First-principles data

formula  symmetry  system  method  result
SrAs₂S₄  No. 1  -  TM  calculated energy gap 1.37 eV
Mg₆ZnIn₂  No. 189  -  optB86b-vdW  N(E) within ~0.4 eV of EF 0.397 states/eV per atom
YCu2AlGa  Fmm2  -  DFT (r2SCAN)  atomic volume 17.1 Å^3/atom
Ta₂S₃  -  (110)-oriented slab, thickness ≈ 11 Å, Mo substituted for the outermost Ta  v2-sregTM  N(E) within ~0.2 eV of EF 0.318 states/eV per atom; spin polarisation near the Fermi level 11.07 %; maximum local spin moment 0.537 Bohr magnetons